First-principles data

SrFe2O4 (space group P21/m) by r2SCAN meta-GGA → magnetic moment 0.0 μB/atom
BaCuTe2 (space group P21/c) by r2SCAN meta-GGA → magnetic moment 0.0 μB/atom